- Ti2PtNiSi2 (R3m, rhombohedral): PET-OMat-S+D3(BJ) (machine-learned potential) C44 83.14 GPa, Hill-averaged Poisson ratio 0.287, longitudinal wave velocity of the polycrystalline aggregate 6.219 km/s, polycrystalline transverse sound velocity 3.398 km/s, Debye temperature from elastic constants 454.5 K